{"compound": "Cs2MnCl4", "space_group": "No. 139", "method": "r2SCAN+U+rVV10", "strain at the best match to ZnO(0001) that keeps its symmetry [%]": 3.9, "smallest cell that fits ZnO(0001) within 2% [Å²]": 54, "strain at the best simple match to Ni(001) that keeps its symmetry [%]": 3.9, "strain at the best simple match to ZnO(0001) [%]": 3.9}